Computed values

When RhPtAgIn in F-43m is calculated with r2SCAN meta-GGA, the Fermi-level DOS projected onto Rh 4d orbitals (per eV per Rh atom) is 0.35, the Fermi-level DOS projected onto Pt 5d orbitals (per eV per Pt atom) is 0.11, the Fermi-level DOS projected onto Ag 4d orbitals (per eV per Ag atom) is 0.062, the Fermi-level DOS projected onto In 5s orbitals (per eV per In atom) is 0.029 and the Fermi-level DOS projected onto In 5p orbitals (per eV per In atom) is 0.14.
We ran r2SCAN meta-GGA on Y3Ru4Si12 in Cmce and found that its Fermi-level DOS projected onto Y 4d orbitals (per eV per Y atom) is 0.30, its Fermi-level DOS projected onto Ru 4d orbitals (per eV per Ru atom) is 0.29 and its Fermi-level DOS projected onto Si 3p orbitals (per eV per Si atom) is 0.11.
We ran r2SCAN meta-GGA on Ba6In5 in Immm and found that its Fermi-level DOS projected onto Ba 5d orbitals (per eV per Ba atom) is 0.33, its Fermi-level DOS projected onto In 5s orbitals (per eV per In atom) is 0.018 and its Fermi-level DOS projected onto In 5p orbitals (per eV per In atom) is 0.41.
We ran r2SCAN meta-GGA on Sr2PdAgAl4 in Amm2 and found that its Fermi-level DOS projected onto Sr 4d orbitals (per eV per Sr atom) is 0.48, its Fermi-level DOS projected onto Pd 4d orbitals (per eV per Pd atom) is 0.14, its Fermi-level DOS projected onto Ag 4d orbitals (per eV per Ag atom) is 0.053 and its Fermi-level DOS projected onto Al 3p orbitals (per eV per Al atom) is 0.42.
When RuIr3Ga4 in Pmmm is calculated with r2SCAN meta-GGA, the Fermi-level DOS projected onto Ru 4d orbitals (per eV per Ru atom) is 0.29, the Fermi-level DOS projected onto Ir 5d orbitals (per eV per Ir atom) is 0.20, the Fermi-level DOS projected onto Ga 4s orbitals (per eV per Ga atom) is 0.032 and the Fermi-level DOS projected onto Ga 4p orbitals (per eV per Ga atom) is 0.064.
When CoRu5Al6 in Immm is calculated with r2SCAN meta-GGA, the Fermi-level DOS projected onto Co 3d orbitals (per eV per Co atom) is 1.26, the Fermi-level DOS projected onto Ru 4d orbitals (per eV per Ru atom) is 1.37 and the Fermi-level DOS projected onto Al 3p orbitals (per eV per Al atom) is 0.16.
When CaMg6Zn2 in P4/mmm is calculated with r2SCAN meta-GGA, the Fermi-level DOS projected onto Ca 3d orbitals (per eV per Ca atom) is 0.60 and the Fermi-level DOS projected onto Zn 3d orbitals (per eV per Zn atom) is 0.005.
When Sr3Ag4Zn4 in Immm is calculated with r2SCAN meta-GGA, the Fermi-level DOS projected onto Sr 4d orbitals (per eV per Sr atom) is 0.68, the Fermi-level DOS projected onto Ag 4d orbitals (per eV per Ag atom) is 0.034 and the Fermi-level DOS projected onto Zn 3d orbitals (per eV per Zn atom) is 0.005.